formula & case & method & remark & result \\
\hline
gaseous c-C6H12 & name: cyclohexane & ωB97M-V//ωB97X-D3(BJ) & - & vertical ionization potential 10.52 eV; adiabatic ionization energy 9.71 eV \\
gaseous ZrCl3(NEt2) & name: trichloro(diethylamido)zirconium & ωB97M-V//ωB97X-D3(BJ) & not checked against measurements & vertical ionization potential 9.05 eV; adiabatic ionization energy 8.34 eV; E(neutral) − E(anion) with both at the neutral equilibrium geometry 0.43 eV; adiabatic electron affinity 1.12 eV; E(neutral) − E(anion) at the anion's equilibrium geometry 1.64 eV \\
gaseous SiCl3Br & name: bromotrichlorosilane & ωB97M-V//ωB97X-D3(BJ) & - & vertical ionization potential 11.23 eV; adiabatic ionization energy 10.79 eV \\
gaseous RhF(NH2) & name: amidofluororhodium & PBE0-D3(BJ)//ωB97X-D3(BJ) & not checked against measurements; a ground state's spin is unsure & vertical ionization potential 9.23 eV; adiabatic ionization energy 9.04 eV; E(neutral) − E(anion) with both at the neutral equilibrium geometry 1.76 eV; adiabatic electron affinity 1.85 eV \\
gaseous AlMe2(OMe) & name: methoxodimethylaluminium & CCSD(T)//ωB97X-D3(BJ) & not checked against measurements & vertical ionization potential 9.96 eV; adiabatic ionization energy 9.11 eV \\
gaseous GaCl(NEt2) & name: chloro(diethylamido)gallium & PBE0-D3(BJ)//ωB97X-D3(BJ) & not checked against measurements & vertical ionization potential 8.14 eV; E(neutral) − E(anion) with both at the neutral equilibrium geometry 1.52 eV; adiabatic electron affinity 2.25 eV; E(neutral) − E(anion) at the anion's equilibrium geometry 2.81 eV \\
gaseous Sc(MeCp) & name: (methylcyclopentadienyl)scandium & ωB97M-V//ωB97X-D3(BJ) & not checked against measurements & vertical ionization potential 5.29 eV; adiabatic ionization energy 5.26 eV; E(neutral) − E(anion) with both at the neutral equilibrium geometry 0.58 eV; adiabatic electron affinity 0.67 eV; E(neutral) − E(anion) at the anion's equilibrium geometry 0.66 eV \\
gaseous CuCl(SMe2) & name: chloro(dimethyl sulfide)copper & r2SCAN-D4//ωB97X-D3(BJ) & not checked against measurements; the double hybrid and the other functionals disagree & vertical ionization potential 8.52 eV; adiabatic ionization energy 8.50 eV; EA_ad (rearranged anion structure) 1.36 eV; anion VDE (rearranged anion structure) 2.97 eV \\
gaseous MgHEt & name: ethylhydridomagnesium & r2SCAN-D4//ωB97X-D3(BJ) & not checked against measurements & vertical ionization potential 8.24 eV; adiabatic ionization energy 7.74 eV \\
gaseous WBr4 & name: tungsten tetrabromide & CCSD(T)//ωB97X-D3(BJ) & not checked against measurements & vertical ionization potential 7.91 eV; adiabatic ionization energy 7.82 eV; E(neutral) − E(anion) with both at the neutral equilibrium geometry 1.79 eV; adiabatic electron affinity 2.39 eV; E(neutral) − E(anion) at the anion's equilibrium geometry 2.83 eV \\
gaseous Ru(C4H6)(CO)3 & name: (butadiene)tricarbonylruthenium & PBE0-D3(BJ)//ωB97X-D3(BJ) & not checked against measurements & vertical ionization potential 8.35 eV; adiabatic ionization energy 7.66 eV; EA_ad (rearranged anion structure) 0.56 eV; anion VDE (rearranged anion structure) 2.37 eV \\
gaseous Si(OH)(OMe)3 & name: hydroxytrimethoxysilane & B2GP-PLYP-D3(BJ)//ωB97X-D3(BJ) & not checked against measurements & vertical ionization potential 10.53 eV; adiabatic ionization energy 9.78 eV \\